Crystal  Symmetry  Functional  Lattice parameter a [angstrom]  Cell length b [angstrom]  Unit cell dimension c [angstrom]
GeSi2N4  Pm  GGA-PBE  7.785  2.985  7.815